With HISS, we obtain for Ba2MnS3 (Pnma, #62) (on the lattice of Ba2ZnS3) a calculated band gap of 2.62 eV.